Calculated properties

Calculations on the initial uptake of Mo(CO)6 after the inhibitor ethanol (100 Pa; a full layer wherever it stays) on bare Mo(110) as against amorphous SiO2 with 4.1 × 10¹⁴ OH/cm² (at 10 Pa precursor) with transition-state theory on r2SCAN+rVV10 (no better than guessing on published processes) (remark: this method missed its lab check on sticking probabilities; first steps on ideal surfaces, not a film's selectivity; one patch of a glass that a learned potential made; the slab has a lower form; this approach missed its lab check on selectivity; uptake on Mo(110) is rough) yield a log10 of the uptake rate ratio of Mo(110) to SiO2 at 150 °C of -12.8, a log10 of the uptake rate ratio of Mo(110) to SiO2 at 250 °C of -10.9 and a log10 of the uptake rate ratio of Mo(110) to SiO2 at 350 °C of -9.6.